[r²SCAN+rVV10] LaHfO2(AsO4) [#13]: total magnetic moment per atom = 0.00 μ_B/atom
[r²SCAN] Mn3Fe3Si2B [#189]: total magnetic moment per atom = 1.80 μ_B/atom
[r²SCAN] Sc2Ir5AlB2 [#47]: total magnetic moment per atom = 0.00 μ_B/atom
[r²SCAN] Mn3Ni [#115] (remark: the magnetic order is undecided): total magnetic moment per atom = 0.00 μ_B/atom
[r²SCAN+U] CrTcOF5 [#7]: total magnetic moment per atom = 0.00 μ_B/atom
[r²SCAN] Cu2ZrO4 [#74]: total magnetic moment per atom = 0.29 μ_B/atom
[r²SCAN] WReFe2Pt4 [P4/mmm]: total magnetic moment per atom = 0.00 μ_B/atom
[r²SCAN] ScHf3N5 [#11]: total magnetic moment per atom = 0.00 μ_B/atom
[r²SCAN+rVV10] Au2ZrOSe4 [P1]: total magnetic moment per atom = 0.00 μ_B/atom
[r²SCAN+rVV10] CoTa2S6 [#2]: total magnetic moment per atom = 0.00 μ_B/atom
[r²SCAN] HfTaN3 [Pba2]: total magnetic moment per atom = 0.00 μ_B/atom
[r²SCAN+U] KBaLaTi2ReO9 [#156]: total magnetic moment per atom = 0.00 μ_B/atom
[r²SCAN] Y2Mg2O5 [#166]: total magnetic moment per atom = 0.00 μ_B/atom
[r²SCAN+U] Cu3NiO6 [#146]: total magnetic moment per atom = 0.10 μ_B/atom
[r²SCAN+rVV10] NiAlSb [#11]: total magnetic moment per atom = 0.00 μ_B/atom
[r²SCAN] Ti8Si [Pca21]: total magnetic moment per atom = 0.00 μ_B/atom